Computed values

HSE06 + spin-orbit coupling run on In0.5625Ga0.4375As0.8125P0.1875/InP on InP(110) finished: electron barrier from the first layer into the second = 0.246 eV, hole barrier from the first layer into the second = 0.391 eV, theoretical first layer's gap = 0.747 eV, theoretical second layer's gap = 1.38 eV
HSE06 + spin-orbit coupling run on GaAs0.1875Sb0.8125/GaSb on GaAs0.1875Sb0.8125(001) finished: electron barrier from the first layer into the second = 0.257 eV, hole barrier from the first layer into the second = -0.144 eV, theoretical first layer's gap = 0.549 eV, theoretical second layer's gap = 0.662 eV
HSE06 + spin-orbit coupling run on Ga0.5In0.5P/In0.3125Al0.125Ga0.5625As0.625P0.375 heterojunction, coherently strained to (001)-oriented GaAs finished: electron barrier from the first layer into the second = -0.116 eV, hole barrier from the first layer into the second = -0.322 eV, theoretical first layer's gap = 1.94 eV, theoretical second layer's gap = 1.50 eV
a dielectric-dependent hybrid + spin-orbit coupling run on β-Ga2O3/β-Al1.25In0.25Ga0.5O3 heterojunction, coherently strained to (001)-oriented β-AlGaO3 finished: electron barrier from the first layer into the second = 0.668 eV, theoretical first layer's gap = 5.26 eV, theoretical second layer's gap = 6.07 eV